(0001)-oriented α-quartz (SiO2) with 9.7 × 10¹⁴ geminal surface hydroxyls per cm², etch step (*O)2SiF(OH) + HF(g) + NH3(g) → (*O)2SiF2 + H2O(g) + NH3(g) (HF replacing OH, with NH3 as the proton's relay), supercell cross-section 1.44 nm² | HSE06-D3(BJ)//r2SCAN+rVV10 with a CCSD(T) cluster correction (remark: not checked against measurements; a proton is already shared or passed in the adsorbed state) | energy of co-adsorption of both molecules prior to reaction (exothermic negative): -1.15 eV
(0001)-oriented β-Si3N4 covered by NH2 and NH species at respective areal densities of 6.0 and 6.0 per nm², etch step (*N)2(*NH)SiH + HF(g) + H2O(g) → (*N)2(*NH)SiF + H2(g) + H2O(g) (HF replacing H, with H2O as the proton's relay), supercell cross-section 1.50 nm² | rev-vdW-DF2//r2SCAN+rVV10 (remark: not checked against measurements) | energy of co-adsorption of both molecules prior to reaction (exothermic negative): -1.33 eV